When an O atom (bonded to 1 In, 1 Ga and 1 Zn; 3.61 Å from the defect) at interstitial H (charge -1; as a hydroxyl; nearest metals Ga at 2.4 Å, Zn at 2.5 Å, In at 2.5 Å, Zn at 3.0 Å and In at 3.0 Å) in InGaZnO4 (amorphous, low density, 4.75 g/cm³) is calculated with LAK on r2SCAN geometries (remark: such values missed their lab check; a learned potential made the glass; it may ionize in a larger cell; metals trap two of the electrons, and in HSE06 such forms are almost never as stable as charge +1), the ¹⁷O quadrupolar coupling constant C_Q is 4.62 MHz.